Compound, Symmetry, Functional, Bulk modulus [GPa]
Ba3CaS4, P4/mmm, PET-OMAD-S+D3(BJ) (machine-learned potential), 51